Calculated properties

When orthorhombic gadolinium orthoferrite is calculated with DFT-r2SCAN, the shear modulus is 85 GPa and the Young's modulus E is 221 GPa.